{"formula": "MgZnSnF6", "sg": "P312", "case": "(10-10) surface, ending in SnF2 over Mg, from the bulk band edges", "xc": "DFT-HSE06", "electron affinity [eV]": 1.98}
{"formula": "Rb2SiF6", "sg": "Fm-3m, #225", "case": "(111) facet, terminated by Rb over 3 F, from the bulk band edges", "xc": "DFT-HSE06", "ionization energy [eV]": 9.27}
{"formula": "Rb2Pt3US6", "sg": "Fmmm", "case": "(010) surface, ending in half a plane of Rb over Rb", "xc": "DFT-r2SCAN", "surface energy [J/m2]": 0.18}
{"formula": "SnS2", "sg": "Fd-3m, #227", "case": "Ga_Sn, defect formation energy minimized over growth conditions", "xc": "r2SCAN with HSE06 band edges", "formation energy with Fermi level at valence band top (charge +1) [eV]": 0.96, "formation energy with Fermi level at valence band top (charge 0) [eV]": 1.54, "formation energy with Fermi level at valence band top (charge -1) [eV]": 2.21}